Formula, Case, Functional, Remark, Binding energy (positive if bound) relative to interstitial H 0.2 Å into the amorphous HfO2 (Fermi level at the VBM of monolayer MoS2) [eV], Binding energy (positive if bound) relative to interstitial H 0.2 Å into the amorphous HfO2 (Fermi level at mid-gap of monolayer MoS2) [eV]
Cl on S's site with added H near the interface of amorphous HfO2 on monolayer MoS2, "within 1L MoS2, 1.3 Å away from interface no. 1", r2SCAN+rVV10, one site in one model; not checked against measurements, -0.12, -0.12